DFT results

Q: What does HISS give for the F_O defect in a-In-Zn-O (In/Zn = 2/1) (at an O site originally bonded to Zn at 1.90 Å, In at 2.05 Å, In at 2.08 Å) (remark: a learned potential made the glass; not checked against measurements; one site in one model; includes a lasting rearrangement of the glass)?
A: The Fermi level, counted upwards from the conduction band minimum, at which the ion takes two electrons and parts into a neutral O vacancy and a distant ion (charge +1) is 0.35 eV.

Q: What does HSE06 ΔSCF on r2SCAN geometries give for an In atom (with a share of the trapped electrons; neighbours O at 2.14, 2.16, 2.18 and 2.32 Å; nearest metal Ga at 2.58 Å; 4.2 Å from the defect) at interstitial H (charge -1; as a hydroxyl; nearest metals Zn at 2.5 Å, Ga at 2.5 Å, Zn at 2.6 Å, Ga at 2.7 Å and Zn at 2.8 Å) in amorphous indium gallium zinc oxide with an atomic ratio of In:Ga:Zn = 1:1:2 (remark: not checked against measurements; a learned potential made the glass; metals trap two of the electrons, and in HSE06 such forms are almost never as stable as charge +1; includes a lasting rearrangement of the glass; without the cell's charged background, about 0.2 eV higher per unit of positive charge)?
A: The In 3d core-level binding energy shift relative to the In average in the defect-free film is -0.41 eV.

Task: estimate the RPBE on r2SCAN geometries result for the recoil ejection of HfCl3 from the surface of a-HfO2, initially bare, with O swapped for 2 Cl at 5.0 nm⁻² (kick along the outward normal to the group HfCl3 as a whole, which has 1 Hf-O and 2 Hf-Cl bonds to the surface and whose Hf lies 1.94 Å below the highest atom, 1.19 nm² cell at 0 K) (remark: not checked against measurements; a learned potential made the glass).
Answer: frozen-fragment dissociation energy for loss of neutral HfCl3 5.38 eV

Task: estimate the PBEsol result for randomly placed F atoms on Si sites in TiSi2 (space group Fddd) (2.9 per 100 lattice sites, or 4% of the Si sites).
Answer: g(EF), electronic density of states per atom at the Fermi level 0.38 states/(eV atom)

Task: estimate the r2SCAN + Landauer transport result for Mo-for-Si substitution at the (011) twin boundary of MnP-structure NiSi (3.01 solute atoms per nm²) (remark: this method missed its lab check on pure metals' clean boundaries; the solute hardly binds there; the solute's site lies off the boundary plane; the solute changed the boundary's structure; may not be converged).
Answer: additional specific resistance due to the solute 0.62 fΩ m², area-specific resistance 2.46 fΩ m², 1 − T̄ (T̄ = mean electron transmission probability) 58.1 % and conductance per area from the Landauer formula 0.2361 ×10¹⁵ S/m²

Q: What does r2SCAN give for the 36 Zn atoms in amorphous indium gallium zinc oxide with an atomic ratio of In:Ga:Zn = 2:1:3 (defect-free, quenched sample 7) (remark: such values missed their lab check; a learned potential made the glass)?
A: The average absolute nuclear quadrupole coupling constant C_Q of ⁶⁷Zn across all sites is 22.0 MHz, the average magnitude of C_Q(⁶⁷Zn) for the 30 Zn atoms bonded to 4 O is 22.1 MHz and the average magnitude of C_Q(⁶⁷Zn) for the 5 Zn atoms bonded to 5 O is 15.8 MHz.

Q: What does r2SCAN+rVV10 + harmonic transition-state theory on rescaled r2SCAN geometries and vibrations give for interstitial carbon (C_i) diffusion in tetragonal Ru2Al3 (space group I4/mmm) (in the fastest direction, along [001]) (remark: not checked against measurements)?
A: The common logarithm of the diffusion constant in m² s⁻¹ at 100 °C is -32.2, the common logarithm of the diffusion constant in m² s⁻¹ at 400 °C is -20.3, the common logarithm of the diffusion constant in m² s⁻¹ at 800 °C is -14.8, the apparent activation energy of the diffusion coefficient at 400 °C is 1.98 eV and the log10 D0 (D0 in m²/s, T = 400 °C) is -5.5.

Q: What does rev-vdW-DF2 give for Co(iPr-dad)2 adsorbed on Co/Si-terminated CoSi(100) precovered with 15.4 Si per nm² (1.56 nm² cell, iPr-dad: 1,4-diisopropyl-1,4-diazabutadiene) (remark: the surface itself rearranges; an adsorbed state may be short-lived; the layer is metastable)?
A: The smallest bond length between Co of the adsorbate and Si of the surface is 2.30 angstrom, the d_max(C-C) within the adsorbate is 1.53 angstrom, the longest Co-N bond length in the adsorbate is 1.92 angstrom and the longest C-N bond length in the adsorbate is 1.49 angstrom.

Task: estimate the HISS result for the oxygen vacancy with an added hydrogen atom near the interface of monoclinic HfO2(001) deposited on amorphous SiO2 (2.5 Å into the monoclinic HfO2 from interface 1) (remark: one site in one model; the passivant doesn't stay bonded at the defect; a nearby site is lower; a lower state of another sort isn't counted; its depth differs with its charge; the same calculation in HSE06 missed its lab check).
Answer: CTL (+3/+1) relative to the m-HfO2 VBM 3.26 eV

Task: estimate the HISS result for the N_O defect in bixbyite In2O3 (space group Ia-3) (net spin 0 μB at charge +1 and 1 μB at charge 0) (remark: one charge is never the lowest (negative U); a lower electronic state was found; one vibration describes it poorly; the host also self-traps holes; from an extrapolated curve; such barriers missed their lab check, and real ones can be far lower).
Answer: Eb (Marcus), hole capture, q = 0 0.18 eV

Q: What does HSE06 give for an O vacancy near the SiO2/strained-Si0.75Ge0.25(001) interface, strain set by Si (0.4 Å into the amorphous SiO2 from interface 1, at a site bonded to 2 Si) (remark: one site in one model; shallow levels aren't counted)?
A: The equilibrium defect charge state across the full band gap of Si0.75Ge0.25 is 0.00 e.

Q: What does HSE06 ΔSCF give for a Hf atom (bonded to 6 O at 2.01 to 2.31 Å and 2 F at 2.24 to 2.52 Å; bonded to the added F; 0.2 Å into the amorphous HfO2 from the interface) at an O vacancy with added 2 F (charge 0; 1.4 Å into the amorphous HfO2 from the interface) in a stack of HfO2 on InGa3Zn2O8 (both amorphous) (remark: atoms' shifts narrowly missed their lab check; one small model of the interface; includes a wider rearrangement of the stack; the frozen core made Hf's shifts 21% too large in test molecules)?
A: The Hf 4f XPS peak shift toward higher binding energy from the average position inside the amorphous HfO2 before the defect is introduced is -0.16 eV.

Task: estimate the r2SCAN + Landauer transport result for the (11-28) twin boundary of TaN with the WC structure (remark: this method missed its lab check on pure metals' clean boundaries; sensitive to the cell, as the crystal has few channels).
Answer: area-specific resistance 61.7 fΩ m², 1 − T̄ (T̄ = mean electron transmission probability) 59.7 % and conductance per area from the Landauer formula 0.009682 ×10¹⁵ S/m²

Q: What does r2SCAN+rVV10 give for the reaction N-SiH2(NEt2)* + NH3 + NH3 → N-SiH2(NH2)* + HNEt2 + NH3 (co-reactant's ligand exchange; following N-H* + SiH2(NEt2)2 → N-SiH2(NEt2)* + HNEt2; the grafted Si is bonded to one NH of the surface) on β-Si3N4(0001) surface with 6.0 NH2/nm² and 6.0 NH/nm² (1.50 nm² cell) (remark: not checked against measurements)?
A: The E_ads of both molecules co-adsorbed before reaction, negative when bound is -0.70 eV, the energy of the separated products relative to the separated reactants is 0.14 eV, the net energy change for adsorption plus surface reaction, starting from separated reactants and excluding product desorption is -0.62 eV and the desorption energy of the two gas-phase products is 0.76 eV.

Task: estimate the r2SCAN result for the (La_Ca–La_Ca) defect complex in fluorite CaF2 (in its lowest form at each charge) (remark: the spin is unsure; the supercell may bias an open shell's anisotropy; not checked against measurements).
Answer: lowest principal elastic dipole moment at charge 0 (positive sign: defect expands the lattice) 8.7 eV, middle principal value of the elastic dipole tensor Pij at q = 0 (positive = expands the crystal) 13.1 eV and P1 in the 0 charge state (elastic dipole principal values ordered P1 ≥ P2 ≥ P3, positive for dilatation of the crystal) 18.8 eV

Q: What does PBEsol give for the band of the Hf-Cl stretch of Cl bonded to Hf (one mode per cell) at the reacting site after the step O-HfCl3* + H2 → O-HfHCl2* + HCl (earlier: HfCl4 binds at O-H and loses Cl as HCl) on hydroxylated (101) face of α-cristobalite SiO2 with 4.9 OH nm⁻² present as single silanols (1.6 nm² cell) (remark: the product may have lower forms)?
A: The d_avg of the bonds involved in the stretching mode is 2.308 angstrom.